DFT results

Cu1 La1 Lu2 (space group P4mm)
functional: r2SCAN+SOC
energy of formation: -0.04 eV/atom

chalcopyrite BeGeN₂
functional: HSE06
energy of formation: -0.68 eV/atom

Ag1 Mg1 Pt6 (space group Fm3̄m)
functional: SG4
energy of formation: -0.25 eV/atom

Ba1 Br2 Cl2 Cs2 (space group I4/mmm)
functional: SevenNet-0 (machine-learned potential)
energy of formation: -2.18 eV/atom